Formula, Space group, Theory, Bulk elastic modulus [GPa]
Pd₃Ca₂P₃, "Immm, No. 71", r²SCAN, 109
InBa₄P₄, "P4₂/nmc, No. 137", r2SCAN+rVV10, 43
In₉Pd₂La₃, "Immm, No. 71", r²SCAN, 65
MoW₂Nb, "Immm, No. 71", r²SCAN, 271
LaZn2Si2, P4/nmm, r²SCAN, 85
GaNaGe₂O₆ pyroxene, -, r²SCAN, 99
MnCa₆O₈, "Fm3̄m, No. 225", r2SCAN+U, 116
MgCo2Mn2O8, Imm2, r2SCAN+U, 160
Sc₄GeS₃, "I4/mmm, No. 139", r²SCAN, 98
Al₂Ni₉Zr, "P4/mmm, No. 123", r²SCAN, 197
Pd₃Co₂, "R3̄m, No. 166", r²SCAN, 176
Al₄Ru₅Zr, "P4/mmm, No. 123", r²SCAN, 211
Cd₄NaP₃, "R3̄m, No. 166", r²SCAN, 46
Ag₂Ca, "Imma, No. 74", r²SCAN, 56
NiCu3, C2/m, r²SCAN, 180
Hf2Pd2InSb, I-42d, r²SCAN, 131